First-principles data

| Formula | Symmetry | Theory | Density [g/cm³] | Mean distance to the nearest neighbour [Å] | Lattice constant a [Å] | Mean distance from the C site to its 6 nearest neighbours [Å] |
|---|---|---|---|---|---|---|
| HfZr₃C | Pm3̄m, cubic | r2SCAN meta-GGA | 7.845 | 2.498 | 4.614 | 2.307 |